DFT results

With one-shot HSE06 on r2SCAN+rVV10 orbitals and geometries, we obtain for a free-standing (100) film of 8 cation layers cut from tetragonal (P42/nmc) Hf0.5Zr0.5O2 (indexed on a 3.6 × 3.6 × 5.2 Å cell, Hf and Zr in alternate planes, with 1 H2O taken up on each face per 37 Å² cell) (remark: not checked against measurements; it may have no barrier to the lower form; sensitive to the arrangement of H; only metastable; the k-mesh can miss a band edge) an electron affinity from the bulk CBM, averaged over both surfaces of 1.47 eV.